[r2SCAN+rVV10] porous OSG low-k dielectric (SiCOH) with Si:CH3 = 3:2 (represented by Si₂₇C₁₈O₄₅H₅₄), reaction Si-CH3 + H2O → Si-OH + CH4 of one molecule with one Si-CH3 bond, transition state of attack on Si bonded to 3 O and 1 C, at one 1.84 Å bond chosen for a low-energy TS, the leaving C linked to 3 H and 1 Si with angles of 110°, 111° and 111° to that bond (remark: the glass is a bond-switching model): partial-Hessian imaginary frequency (remaining host atoms fixed) = 1160 cm^-1, separation between the Si under attack and the departing C = 2.18 Å, Si–O distance (attacked atom to the molecule's O) = 1.77 Å, distance between the O of the molecule and the transferred H = 1.12 Å, distance between the leaving-group carbon and the transferring hydrogen = 1.50 Å